| Crystal | System | Method | Remark | log10 uptake rate on Ru(0001) minus log10 uptake rate on HfO₂ at 150 °C | log10 uptake rate on Ru(0001) minus log10 uptake rate on HfO₂ at 250 °C | log10 uptake rate on Ru(0001) minus log10 uptake rate on HfO₂ at 350 °C |
|---|---|---|---|---|---|---|
| Ru(0001) (clean) vs. a-HfO₂ (6.7 OH nm⁻²) | initial uptake of (cyclopentadienyl)tris(dimethylamido)hafnium after the inhibitor benzaldehyde (100 Pa; a layer with a one-molecule gap in each cell wherever it stays), precursor partial pressure 10 Pa | transition-state theory on r2SCAN+rVV10 (no better than guessing on published processes) | this method missed its lab check on sticking probabilities; first steps on ideal surfaces, not a film's selectivity; one patch of a glass that a learned potential made; this approach missed its lab check on selectivity; uptake on Ru(0001) may be too high | -3.3 | -4.7 | -5.7 |